DFT results

compound & system & functional & average effective coordination number of Cr & average bond length of Cr [Å] & average effective coordination number of Hf & average bond length of Hf [Å] & average effective coordination number of Zr & average bond length of Zr [Å] \\
\hline
antipolar Pbca phase of Hf0.5Zr0.5O2 with Cr substituted on 18.8% of the cation sites and 4.69% of the O sites vacant for charge compensation & zero external stress, random alloy modelled by one Hf13Zr13Cr6O61 SQS & r2SCAN+rVV10 & 5.3 & 2.000 & 6.5 & 2.120 & 6.6 & 2.135 \\